We ran r²SCAN+rVV10 on ClPoSb in #186 and found that its volume is 31.8 Å³ per atom. When FeO4ScSr in #160 is calculated with r²SCAN+U, the volume is 14.1 Å³ per atom. We ran r2SCAN on Gd2NiPt in #38 and found that its rigidity modulus is 27 GPa and its Young's modulus E is 75 GPa. We ran PBE on F6HfV in #225 and found that its largest atomic magnetic moment is 2.21 μ_B, its magnetization is 0.00 T and its ferromagnetic stabilization energy relative to the lowest competing magnetic order is -7 meV per magnetic atom.